Calculated properties

* B2 PdCu [Pm-3m], neutral Pd vacancy: r2SCAN with the RPA's correction V_Pd formation energy (RPA-corrected) 1.54 eV
* ZrPd3 [Pm-3m, #221], neutral vacancy on the Pd sublattice: r2SCAN with the RPA's correction V_Pd formation energy (RPA-corrected) 2.64 eV